Computed values

AlNbPtRu (#119) by r²SCAN → lowest optical phonon at the zone centre (negative if imaginary) 126.0 cm⁻¹
TlIrTe2 (P-3m1) by PBEsol → elastic constant C13 36.63 GPa, elastic constant C33 70.83 GPa, elastic constant C44 21.64 GPa, Poisson's ratio (Hill average) 0.317, longitudinal speed of sound in a polycrystal 2.950 km/s, transverse speed of sound in a polycrystal 1.528 km/s
Ti3Ta2NbV3Ru3 (Cmm2) by r²SCAN → volume 15.2 Å³ per atom
Mn₃Pb (#221) by r2SCAN+rVV10 (remark: not the ground state) → formation energy 0.15 eV per atom
ClIN₂Sr₄ (#166) by PBEsol → lowest optical phonon at the zone centre (negative if imaginary) 43.31 cm⁻¹, mean electronic relative permittivity 5.298, mean lattice thermal conductivity at 300 K 2.671 W/(m K), lattice thermal conductivity across the c axis at 300 K 3.380 W/(m K), lattice thermal conductivity along the c axis at 300 K 1.252 W/(m K), mean lattice thermal conductivity at 300 K with a single isotope of each element 2.685 W/(m K)
NiGeSb (R-3m) by HSE06 (remark: doubtful: it includes the strain energy of another functional's geometry) → formation energy -0.14 eV per atom
PPdSr (#194) by r²SCAN → formation energy -1.13 eV per atom
Al₂BaNiZn (#107) by r²SCAN → bulk modulus 42 GPa